DFT results

GaIn6Zn (space group Amm2) was studied in DFT-r2SCAN, where its CIE L* equals 96, its a* coordinate in CIELAB color space equals 0.00, its color parameter b* equals 0.00 and its chroma (C*ab) equals 0.00.